Calculated properties

hexagonal ZnTe (space group P6_3mc, No. 186) by HSE06 → lattice thermal conductivity (LTC) along the highest-LTC direction, HSE06-BTE, 300 K 15.43 W/(m K)
LiSi2N3 (space group Cmc2_1, No. 36), temperature: 300 by HSE06 → lattice thermal conductivity (LTC) along the highest-LTC direction, HSE06-BTE, 300 K 68.90 W/(m K), mean phonon thermal conductivity κ_ph at 300 K for isotopically pure material (Boltzmann transport, HSE06) 64.71 W/(m K), relative contribution of four-phonon processes to the scattering of heat-carrying modes at 300 K, from the Boltzmann transport equation with HSE06 6.7 %, Λ_50 at 300 K (phonon BTE, HSE06) 134.5 nm, κ_ph(300 K) along a from HSE06 Boltzmann transport calculations 50.15 W/(m K), phononic thermal conductivity κ_ph parallel to the crystallographic b axis at 300 K from the BTE at the HSE06 level 68.90 W/(m K)
Na2HfTe3 (space group C2/m, No. 12) by HSE06 → lattice thermal conductivity (LTC) along the highest-LTC direction, HSE06-BTE, 300 K 0.81 W/(m K), κ_L enhancement of the isotopically pure crystal over natural abundance at 300 K in HSE06 0.29 %
Ca5Al2Sb6 (space group Pbam, No. 55) by HSE06 → lattice thermal conductivity (LTC) along the highest-LTC direction, HSE06-BTE, 300 K 2.41 W/(m K)